Simulation summary

Fm3̄m HgF₂(111) covered by P6̄m2 WN(101̄0) by r2SCAN+rVV10 (remark: this method failed a lab check: work of separation) -> interfacial work of separation 1.29 J/m²
P63/mmc MoS2(0001) on R-3 La4Ti3O12(0001) by r2SCAN+rVV10 -> interfacial work of separation 0.496 J/m², closest atomic contact across the interface 3.20 Å, dipole-induced potential shift at the interface 0.321 eV
P63/mmc InSe(0001) on Cmcm Ta3N5(001) by r2SCAN+rVV10 -> interfacial work of separation 0.446 J/m², closest atomic contact across the interface 2.95 Å, dipole-induced potential shift at the interface -0.425 eV
F4̄3m GaAs(110) covered by I4̄2d AgAlS₂(101) by r2SCAN+rVV10 -> interfacial work of separation 0.565 J/m², closest atomic contact across the interface 2.31 Å, dipole-induced potential shift at the interface 0.402 eV
Pm-3m BaMoO3(110) on F-43m ZnSe(110) by r2SCAN+rVV10 (remark: this method failed a lab check: work of separation) -> interfacial work of separation 1.07 J/m²
Fm3̄m NaCl(100) covered by Fm3̄m NaI(100) by r2SCAN+rVV10 -> interfacial work of separation 0.176 J/m², closest atomic contact across the interface 2.89 Å, dipole-induced potential shift at the interface 0.333 eV
P63/mmc Ti(10-10) on P42/mnm MgSb2O6(101) by r2SCAN+rVV10 (remark: this method failed a lab check: work of separation) -> interfacial work of separation 5.29 J/m²
I4/mmm BaO₂(001) covered by I4/mmm Sr₂TiO₄(001) by r2SCAN+rVV10 -> interfacial work of separation 1.24 J/m², closest atomic contact across the interface 2.38 Å, dipole-induced potential shift at the interface -0.820 eV
P3̄m1 La₂O₂S(0001) covered by Fm3̄m Al(111), lattice match 4 by r2SCAN+rVV10 (remark: this method failed a lab check: work of separation) -> interfacial work of separation 0.971 J/m²
Pm3̄m SrHg(110) covered by Pm3̄m SrTl(110) by r2SCAN+rVV10 -> interfacial work of separation 1.39 J/m², closest atomic contact across the interface 3.44 Å, work function of SrTl minus that of SrHg 0.232 eV
Fm3̄m Fe₃Al(111) covered by P6₃/mmc Mg(0001) by r2SCAN+rVV10 -> interfacial work of separation 2.34 J/m², closest atomic contact across the interface 2.58 Å, work function of Mg minus that of Fe₃Al 0.0573 eV
P4/nmm PrOCl(001) covered by P4/nmm NdOCl(001) by r2SCAN+rVV10 -> interfacial work of separation 0.847 J/m², closest atomic contact across the interface 3.08 Å, dipole-induced potential shift at the interface 0.00159 eV
C2/c Ta2O5(100) on C2/m ZnV2O6(001) by r2SCAN+rVV10 -> interfacial work of separation 1.11 J/m², closest atomic contact across the interface 1.92 Å, dipole-induced potential shift at the interface 1.61 eV
Pm3̄m BaSnO₃(100) covered by P6₃/mmc Ti(0001), lattice match 2 by r2SCAN+rVV10 (remark: this method failed a lab check: work of separation) -> interfacial work of separation 4.97 J/m²
KC₃H₃O₃ (2L) by r2SCAN+rVV10 -> work of adhesion 0.219 J/m², interlayer shear stiffness 9.00 GPa/nm, interlayer gap between outermost atomic planes 0.0466 Å
tetragonal zirconia-type ZrO₂(001) with a RuAl(110) overlayer by r2SCAN+rVV10 (remark: this method failed a lab check: a work of adhesion's change between two substrates) -> interfacial work of separation 1.58 J/m², work of adhesion (lesser of the work of separation and twice the metal surface energy) 1.58 J/m², Young's contact angle 115 °
P63mc CdS(10-10) on I41/amd ScVO4(100) by r2SCAN+rVV10 -> interfacial work of separation 0.295 J/m², closest atomic contact across the interface 2.52 Å, dipole-induced potential shift at the interface 0.292 eV
P63mc GaN(10-10) on Pnnm InS(101) by r2SCAN+rVV10 -> interfacial work of separation 1.49 J/m², closest atomic contact across the interface 2.22 Å, dipole-induced potential shift at the interface -0.276 eV
Cmcm Ta₃N₅(001) covered by P4₂/mnm ZnF₂(100) by r2SCAN+rVV10 -> interfacial work of separation 1.18 J/m², closest atomic contact across the interface 1.96 Å, dipole-induced potential shift at the interface 1.29 eV
P3̄m1 SnS₂(0001) covered by P6₃mc ZnO(0001)A by r2SCAN+rVV10 -> interfacial work of separation 0.534 J/m², closest atomic contact across the interface 1.59 Å, dipole-induced potential shift at the interface -0.665 eV
P6₃/mmc Ti(0001) covered by P6₃/mmc Zr(0001) by r2SCAN+rVV10 -> interfacial work of separation 3.88 J/m², closest atomic contact across the interface 2.73 Å, work function of Zr minus that of Ti -0.352 eV
R3̄m Sb₂Te₃(0001) covered by R3̄m GeSb₂Te₄(0001) by r2SCAN+rVV10 -> interfacial work of separation 0.340 J/m², closest atomic contact across the interface 3.87 Å, dipole-induced potential shift at the interface -0.00203 eV
P42/mnm CrO2(110) on Fm-3m Cu(110), fit 2 by r2SCAN+rVV10 -> interfacial work of separation 2.14 J/m², closest atomic contact across the interface 1.86 Å, work function of CrO₂ minus that of Cu 1.51 eV
P21/m ZrS3(001) on F-43m GaAs(110) by r2SCAN+rVV10 -> interfacial work of separation 0.264 J/m², closest atomic contact across the interface 3.38 Å, dipole-induced potential shift at the interface 0.0376 eV